tetragonal BeGa2SiN4 (space group I-42m); DFT (PBEsol) (remark: without LO-TO splitting); maximum zone-center phonon frequency (no LO-TO splitting): 784 cm^-1
tetragonal SrPtPb3 (space group I4mm), at 5 GPa; DFT (PBEsol) (remark: without LO-TO splitting); maximum zone-center phonon frequency (no LO-TO splitting): 173 cm^-1
monoclinic Ag6AsPS8 (space group Pm), -2.4% strain along [100], no Poisson relaxation; DFT (PBEsol) (remark: without LO-TO splitting); maximum zone-center phonon frequency (no LO-TO splitting): 509 cm^-1
RhCu2In (space group P4/mmm); PBEsol+SOC; density of states within about 0.2 eV of the Fermi energy: 0.249 states/eV per atom
tetragonal Sr2Cr3As2O2 (space group I-4m2), ε_biax = -1% in the (001) plane; DFT (r2SCAN); magnetic moment: 0.4 μB per atom
rhombohedral BaVF6 (space group R-3m); DFT (PBEsol); Voigt–Reuss–Hill shear modulus: 19.03 GPa; polycrystalline Young's modulus (Hill): 51.35 GPa; single-crystal elastic constant C11: 89.26 GPa; single-crystal elastic constant C12: 46.92 GPa; single-crystal elastic constant C13: 31.57 GPa; single-crystal elastic constant C33: 112.1 GPa
tetragonal TiMo2Ru (space group I4/mmm); WC; computed band gap: 0.0 eV
rhombohedral LuBiO3 (space group R-3); TASK; computed lowest direct band-gap energy E_dir: 3.871 eV
tetragonal LiAgGa2S4 (space group I-42m), ε_biax = +2.4% in the (001) plane; WC; lowest zone-centre optic mode frequency (negative when imaginary): 60.23 cm^-1
CaS2 (space group C2/c); DFT (PBEsol); hole conductivity effective mass (directional harmonic mean): 0.976 m_e; Voigt–Reuss–Hill shear modulus: 25.50 GPa; polycrystalline Young's modulus (Hill): 65.81 GPa; ν (Hill average): 0.290; longitudinal sound speed in the polycrystalline material: 5.654 km s⁻¹
CsKAg2ZrS4 (space group P2), +1.2% biaxial strain in the (010) plane; DFT (r2SCAN); lowest zone-centre optic mode frequency (negative when imaginary): 19.61 cm^-1; average high-frequency dielectric constant: 4.233; mean long-wavelength refractive index: 2.057
orthorhombic CoGe (cobalt monogermanide) (space group Pnma); r2SCAN-L; formation enthalpy: -0.1 eV atom⁻¹
rhombohedral Fe2Mn2Al (space group R-3m); DFT (r2SCAN); magnetic moment: 2.4 μB per atom
K2NiF4-type strontium orthotitanate; hybrid DFT (HSE06); computed lowest direct band-gap energy E_dir: 3.695 eV
TaV3Mo4 (space group Pmmm); PET-OMat-S (machine-learned potential); Voigt–Reuss–Hill shear modulus: 53.98 GPa; polycrystalline Young's modulus (Hill): 149.5 GPa; ν (Hill average): 0.385; longitudinal sound speed in the polycrystalline material: 5.416 km s⁻¹; speed of sound (shear waves, polycrystal): 2.341 km s⁻¹; Debye temperature from elastic constants: 318.4 K
BNbO4 (space group F-43m), +1% biaxial strain in the (001) plane; hybrid DFT (HSE06); computed lowest direct band-gap energy E_dir: 6.193 eV